Ru2NiCu5 (P3m1), (11-20) surface, 5.1 Å film | HISS (remark: doubtful: it includes the strain energy of another functional's geometry) | surface energy σ 2.00 J/m²